According to LAK ΔSCF on r2SCAN geometries, a Zn atom (neighbours O at 1.93, 1.95, 1.97 and 2.16 Å; nearest metal Zn at 2.98 Å; 2.23 Å from the defect) at interstitial H (charge +1; as a hydroxyl; nearest metals Zn at 2.2 Å, Zn at 2.3 Å, In at 2.7 Å, In at 2.8 Å and Zn at 2.9 Å) in amorphous oxide of In and Zn in the atomic ratio 1:3 (remark: not checked against measurements; a learned potential made the glass; without the cell's charged background, about 0.2 eV higher per unit of positive charge) has a Zn 2p core-level binding energy shift relative to the Zn average in the defect-free film of 0.14 eV.

At the LAK ΔSCF on r2SCAN geometries level, a Zn atom (with a share of the trapped electrons; neighbours O at 2.00, 2.00 and 2.40 Å; nearest metal In at 2.61 Å; 3.88 Å from the defect) at interstitial H (charge -1; as a hydroxyl; nearest metals Zn at 2.3 Å, Ga at 2.3 Å, In at 2.6 Å, In at 2.8 Å and In at 2.8 Å) in amorphous InGaZnO4 of low density (4.75 g/cm³) (remark: not checked against measurements; a learned potential made the glass; it may ionize in a larger cell; metals trap two of the electrons, and in HSE06 such forms are almost never as stable as charge +1; includes a lasting rearrangement of the glass; without the cell's charged background, about 0.2 eV higher per unit of positive charge) shows a Zn 2p core-level binding energy shift relative to the Zn average in the defect-free film of 0.03 eV.

At the HSE06 ΔSCF on r2SCAN geometries level, a Zn atom (neighbours O at 1.94, 2.10 and 2.13 Å; H at 1.68 Å; nearest metal Zn at 2.71 Å; 1.68 Å from the defect) at interstitial H (charge -1; as H on metal; nearest metals Zn at 1.7 Å, Zn at 2.0 Å, Zn at 2.2 Å, Zn at 3.0 Å and Ga at 3.2 Å) in amorphous oxide of Ga and Zn in the atomic ratio 1:5 (remark: not checked against measurements; a learned potential made the glass; usually not the lowest form at this charge; without the cell's charged background, about 0.2 eV higher per unit of positive charge) shows a Zn 2p core-level binding energy shift relative to the Zn average in the defect-free film of -0.04 eV.

At the r2SCAN ΔSCF level, a Zn atom (with a share of the trapped electrons; neighbours O at 1.97, 2.03 and 2.11 Å; nearest metal In at 2.73 Å; 2.41 Å from the defect) at interstitial H (charge -1; as a hydroxyl; nearest metals Zn at 2.4 Å, Zn at 2.5 Å, In at 2.5 Å, In at 2.6 Å and In at 2.7 Å) in amorphous In-Zn oxide (In:Zn = 1:1) (remark: not checked against measurements; a learned potential made the glass; it may ionize in a larger cell; metals trap two of the electrons, and in HSE06 such forms are almost never as stable as charge +1; includes a lasting rearrangement of the glass; without the cell's charged background, about 0.2 eV higher per unit of positive charge) shows a Zn 2p core-level binding energy shift relative to the Zn average in the defect-free film of -0.12 eV.

At the HSE06 ΔSCF on r2SCAN geometries level, the metal atom (of those within 4 Å) whose 1s level changes most at an O vacancy (charge +2) in amorphous phase of In-Ga-Zn-O with 2:1:3 cation stoichiometry (remark: not checked against measurements; a learned potential made the glass; without the cell's charged background, about 0.2 eV higher per unit of positive charge; some sites include a lasting rearrangement of the glass) shows a ΔE_B(Zn 2p) relative to the Zn average in the defect-free film (mean of 4 sites where the atom is Zn) of 0.76 eV, a Zn 2p XPS binding-energy shift from the element's average in the defect-free film (lowest of 4 sites occupied by Zn) of 0.15 eV and a highest Zn 2p core-level shift among 4 Zn sites, relative to the mean Zn 2p binding energy of the defect-free film of 1.24 eV.

According to LAK ΔSCF on r2SCAN geometries, a metal with a share of the trapped electrons at interstitial H (charge -1; with two electrons trapped on metals) in amorphous phase of In-Ga-Zn-O with 1:1:4 cation stoichiometry (remark: not checked against measurements; a learned potential made the glass; without the cell's charged background, about 0.2 eV higher per unit of positive charge; most sites may ionize in a larger cell; some sites include a lasting rearrangement of the glass; most sites are probably less stable than at charge +1) has a ΔE_B(Zn 2p) relative to the Zn average in the defect-free film (mean of 9 sites where the atom is Zn) of -0.18 eV, a Zn 2p XPS binding-energy shift from the element's average in the defect-free film (lowest of 9 sites occupied by Zn) of -0.72 eV and a highest Zn 2p core-level shift among 9 Zn sites, relative to the mean Zn 2p binding energy of the defect-free film of 0.24 eV.

At the LAK ΔSCF on r2SCAN geometries level, the nearest metal to an H on metal at an O vacancy holding one H (charge +1) in amorphous In-Zn oxide (In:Zn = 1:5) (remark: not checked against measurements; a learned potential made the glass; without the cell's charged background, about 0.2 eV higher per unit of positive charge; some sites include a lasting rearrangement of the glass) shows a ΔE_B(Zn 2p) relative to the Zn average in the defect-free film (mean of 5 sites where the atom is Zn) of 0.27 eV, a Zn 2p XPS binding-energy shift from the element's average in the defect-free film (lowest of 5 sites occupied by Zn) of -0.03 eV and a highest Zn 2p core-level shift among 5 Zn sites, relative to the mean Zn 2p binding energy of the defect-free film of 0.50 eV.

According to HSE06 ΔSCF, a Zn atom (bonded to 3 O at 1.88 to 2.21 Å and 1 N at 1.98 Å; bonded to the added N; 0.2 Å into the amorphous In3GaZn2O8 from the interface) at an O vacancy with added NH (charge 0; 1.1 Å into the amorphous In3GaZn2O8 from the interface) in a stack of amorphous Al2O3 on amorphous In3GaZn2O8 (remark: atoms' shifts narrowly missed their lab check; one small model of the interface) has a defect-induced shift in the Zn 2p binding energy of the same atom of -0.33 eV.